Calculated properties

At the MACE-MPA-0 (machine-learned potential) level, Sr2IrZn in R3m shows a shear modulus (Hill average) of 12.34 GPa, a Young's modulus (Hill average) of 31.86 GPa, an elastic constant C11 of 72.28 GPa, an elastic constant C12 of 34.38 GPa, an elastic constant C13 of 7.08 GPa and an elastic constant C33 of 26.72 GPa.

According to PET-OMat-S (machine-learned potential), Hg2Mg7ZnSe2Te8 in Cm has a shear modulus (Hill average) of 13.34 GPa, a Young's modulus (Hill average) of 35.62 GPa, a highest zone-centre vibration of the computed cell of 282.8 cm⁻¹, an energy of mixing from HgZn4SeTe4 and HgMg4SeTe4 in the R3m structure of 0.519 meV/atom, a Poisson's ratio (Hill average) of 0.335 and a longitudinal speed of sound in a polycrystal of 3.428 km/s.

At the r2SCAN meta-GGA level, AgInSe2O8 in C2/m shows a shear modulus (Hill average) of 20.70 GPa, a Young's modulus (Hill average) of 53.09 GPa, a Poisson's ratio (Hill average) of 0.282, a longitudinal speed of sound in a polycrystal of 3.763 km/s, a transverse speed of sound in a polycrystal of 2.072 km/s and an elastic Debye temperature of 281.3 K.

According to PET-OMat-S (machine-learned potential), Rb2Li2STe in P4mm has a shear modulus (Hill average) of 12.51 GPa, a Young's modulus (Hill average) of 31.19 GPa, an elastic constant C11 of 38.69 GPa, an elastic constant C12 of 11.99 GPa, an elastic constant C13 of 13.32 GPa and an elastic constant C33 of 30.76 GPa.

According to PET-OMat-S (machine-learned potential), Mn2IrPtSn2 in P-4m2 has a shear modulus (Hill average) of 23.46 GPa, a Young's modulus (Hill average) of 65.65 GPa, an energy of mixing from MnPtSn and MnIrSn in the F-43m structure of 4.583 meV/atom, a Poisson's ratio (Hill average) of 0.399, a longitudinal speed of sound in a polycrystal of 3.682 km/s and a transverse speed of sound in a polycrystal of 1.507 km/s.

At the SevenNet-0+D3(BJ) (machine-learned potential) level, Cu2ZnSiO4 in C2/m shows a shear modulus (Hill average) of 55.50 GPa, a Young's modulus (Hill average) of 149.7 GPa, a Poisson's ratio (Hill average) of 0.349, a longitudinal speed of sound in a polycrystal of 6.527 km/s, a transverse speed of sound in a polycrystal of 3.142 km/s and an elastic Debye temperature of 480.2 K.

According to DFT (PBEsol), Cs2Rb2Cd4SbAs3 in I4mm has a shear modulus (Hill average) of 12.76 GPa, a Young's modulus (Hill average) of 31.85 GPa, a highest zone-centre vibration of the computed cell of 164.4 cm⁻¹, an energy of mixing from CsRbCd2Sb2 and CsRbCd2As2 in the P4mm structure of 9.937 meV/atom, a Poisson's ratio (Hill average) of 0.248 and a longitudinal speed of sound in a polycrystal of 2.629 km/s.

According to HISS, Zr3GeO8 in P-43m has a shear modulus (Hill average) of 111.1 GPa, a Young's modulus (Hill average) of 291.0 GPa, a highest zone-centre vibration of the computed cell of 802.6 cm⁻¹, a Poisson's ratio (Hill average) of 0.309, a longitudinal speed of sound in a polycrystal of 8.079 km/s and a transverse speed of sound in a polycrystal of 4.244 km/s.

According to r2SCAN meta-GGA, NaNbRhIn in F-43m has a shear modulus (Hill average) of 54.43 GPa, a Young's modulus (Hill average) of 143.4 GPa, an elastic constant C11 of 182.9 GPa, an elastic constant C12 of 104.9 GPa, an elastic constant C44 of 68.05 GPa and a Poisson's ratio (Hill average) of 0.317.

According to MACE-MPA-0 (machine-learned potential), InAu2Sb in Pmmn has a shear modulus (Hill average) of 14.55 GPa, a Young's modulus (Hill average) of 41.00 GPa, a Poisson's ratio (Hill average) of 0.409, a longitudinal speed of sound in a polycrystal of 2.928 km/s, a transverse speed of sound in a polycrystal of 1.151 km/s and an elastic Debye temperature of 135.0 K.

According to PET-OMat-S (machine-learned potential), CsRbAg6Se4 in Cm has a shear modulus (Hill average) of 10.39 GPa, a Young's modulus (Hill average) of 27.57 GPa, a highest zone-centre vibration of the computed cell of 160.5 cm⁻¹, an energy of mixing from CsAg3Se2 and RbAg3Se2 in the C2/m structure of 1.551 meV/atom, a Poisson's ratio (Hill average) of 0.326 and a longitudinal speed of sound in a polycrystal of 2.562 km/s.

At the N12 level, Mg2ZnHgSi4As8 in Pm shows a shear modulus (Hill average) of 26.44 GPa, a Young's modulus (Hill average) of 69.05 GPa, a highest zone-centre vibration of the computed cell of 456.7 cm⁻¹, a Poisson's ratio (Hill average) of 0.306, a longitudinal speed of sound in a polycrystal of 4.499 km/s and a transverse speed of sound in a polycrystal of 2.380 km/s.

According to DFT (PBEsol), CoPSe in Pca21 has a shear modulus (Hill average) of 119.6 GPa, a Young's modulus (Hill average) of 287.0 GPa, a Poisson's ratio (Hill average) of 0.200, a longitudinal speed of sound in a polycrystal of 6.918 km/s and a transverse speed of sound in a polycrystal of 4.238 km/s.

According to MEAM (force field), V11Co in Immm has a shear modulus (Hill average) of 52.43 GPa, a Young's modulus (Hill average) of 141.7 GPa, a Poisson's ratio (Hill average) of 0.351, a longitudinal speed of sound in a polycrystal of 5.994 km/s, a transverse speed of sound in a polycrystal of 2.872 km/s and an elastic Debye temperature of 404.0 K.

At the EAM (force field) level, PtPd2Ni4 in R3m shows a shear modulus (Hill average) of 53.84 GPa, a Young's modulus (Hill average) of 145.4 GPa, an elastic constant C11 of 251.2 GPa, an elastic constant C12 of 128.4 GPa, an elastic constant C13 of 109.3 GPa and an elastic constant C33 of 265.5 GPa.

At the DFT (PBEsol) level, CsLiSeO4 in F-43m shows a shear modulus (Hill average) of 13.96 GPa, a Young's modulus (Hill average) of 37.04 GPa, an elastic constant C11 of 45.99 GPa, an elastic constant C12 of 30.44 GPa and an elastic constant C44 of 20.66 GPa.